Calculated properties

| crystal | symmetry | method | remark | result |
|---|---|---|---|---|
| SiC₃O₈ | C2, monoclinic | DFT-PBEsol | doubtful | hole mass (harmonic mean over directions) 2.766 m_e |
| RbScO₂ | I4̄2d, tetragonal | SCAN+rVV10 | - | hole mass (harmonic mean over directions) 1.997 m_e |
| Al₅N₃As₂ | C2, monoclinic | DFT-r2SCAN | - | hole mass (harmonic mean over directions) 1.375 m_e |
| GaAl2PSb2 | Cm | r2SCAN+D3(BJ)-ATM | - | hole mass (harmonic mean over directions) 0.207 m_e |
| MgAs4 | P21/c | DFT-r2SCAN | - | hole mass (harmonic mean over directions) 0.307 m_e; median energy of the optical transitions 3.857 eV |
| Ag₄Al₃GaS₈ | C2, monoclinic | rMS-RPBEl | doubtful | hole mass (harmonic mean over directions) 0.911 m_e |